Crystal  Space group  Case  Method  Result
CaLaGdCu₆  #191  -  DFT-r2SCAN  density of states within about 0.4 eV of the Fermi level 0.578 states/eV per atom; spin polarisation near the Fermi level 5.20 %; highest zone-centre vibration of the computed cell 221.0 cm⁻¹; largest spin moment on one atom 7.242 μB; energy relative to the P-6m2 order 0.384 meV/atom
K₃NaAu₂As₂  #6  at 8 GPa  B3LYP  calculated smallest direct gap 1.883 eV